DFT results

Ca2Ir2Zn (Immm), no spin; r2SCAN; E_form -0.49 eV atom⁻¹
Os2B3 (P6_3/mmc); r²SCAN+rVV10; E_form -0.27 eV atom⁻¹
CaCo2Ge2 (I4/mmm); r²SCAN+rVV10; E_form -0.41 eV atom⁻¹
Ni; r²SCAN+rVV10; E_form 0.00 eV atom⁻¹
ordered Cd0.25Zn0.75Se (P-43m); r2SCAN; E_form -0.81 eV atom⁻¹
NbSi31 (I-43m); r2SCAN; E_form 0.10 eV atom⁻¹
Cu26Rh (Fm-3m); r2SCAN; E_form 0.00 eV atom⁻¹
Y2AsSe (P4/mmm); r²SCAN+rVV10; E_form -2.00 eV atom⁻¹